compound	case	method	remark	kinetic energy of the atoms that stay (at the run's end, after 543 fs) [eV]	gain in potential energy (at the run's end, after 543 fs) [eV]	energy carried off by the damping that stands for the surrounding solid (at the run's end, after 543 fs) [eV]
pristine (-111) facet of m-HfO2	one impact of a neutral 25 eV Ar atom, θ_i = 0°, aimed at a spot 0.1 Å from the highest-lying Hf atom, trajectory line 1.69 Å from O lying at the top and 0.10 Å from Hf lying 0.9 Å below the top, T = 0 K	r2SCAN molecular dynamics	the total energy wasn't well conserved; one trajectory, not a mean	3.87	4.33	6.34